First-principles data

* C49 TiSi2 (Cmcm): PBE electronic density of states near the Fermi level (within about 0.2 eV) 0.264 states/eV per atom
* RbC8 (rubidium graphite) (P6/mmm): LDA electronic density of states near the Fermi level (within about 0.2 eV) 0.233 states/eV per atom
* WTiO4 (I-4m2): WC electronic density of states near the Fermi level (within about 0.2 eV) 0.300 states/eV per atom
* Ni3Sn2Sb2 (C2/m), (001) surface plane, 10.1 Å thick film: PBEsol electronic density of states near the Fermi level (within about 0.2 eV) 0.535 states/eV per atom
* rock-salt TiN (Fm-3m), (110) surface, 10.5 Å film: PBE electronic density of states near the Fermi level (within about 0.2 eV) 0.478 states/eV per atom
* In2SbBi (P4mm), sheet, 4 layers: LDA (remark: doubtful) electronic density of states near the Fermi level (within about 0.2 eV) 0.253 states/eV per atom
* MgPb (Pmma), (100) surface plane, 10.7 Å thick film: PBE (remark: doubtful: the k-mesh, or the interpolation on it, may be too coarse) electronic density of states near the Fermi level (within about 0.2 eV) 0.414 states/eV per atom
* ZrN (zirconium(III) nitride) (P63/mmc), (10-10) surface plane, 11.0 Å thick film: LDA electronic density of states near the Fermi level (within about 0.2 eV) 0.373 states/eV per atom
* ZnZr2 (I4/mmm): PBE electronic density of states near the Fermi level (within about 0.2 eV) 1.098 states/eV per atom, average Fermi velocity 3.171 10⁵ m/s
* CoCu (P-6m2), (11-20) surface, 5.0 Å film: PBE electronic density of states near the Fermi level (within about 0.2 eV) 1.091 states/eV per atom, spin polarization near the Fermi level -62.69 %, maximum local spin moment 1.884 μ_B
* WIrO4 (Cmmm): PBE electronic density of states near the Fermi level (within about 0.2 eV) 0.273 states/eV per atom
* fluorite-type nickel disilicide, (111) surface plane, 15.6 Å thick film: rev-vdW-DF2 electronic density of states near the Fermi level (within about 0.2 eV) 0.315 states/eV per atom